Simulation summary

[DFT (r2SCAN)] a-InGaZnO₄ (low density, 5.24 g/cc), O atom (bonded to 2 In and 2 Zn; 3.72 Å from the defect) at interstitial H (charge -1; as a hydroxyl; nearest metals Ga at 2.5 Å, Zn at 2.5 Å, In at 2.7 Å, Zn at 3.0 Å and In at 3.1 Å) (remark: such values missed their lab check; a learned potential made the glass; it may ionize in a larger cell; metals trap two of the electrons, and in HSE06 such forms are almost never as stable as charge +1; includes a lasting rearrangement of the glass): C_Q(¹⁷O) = -1.82 MHz, quadrupole asymmetry parameter η = 0.40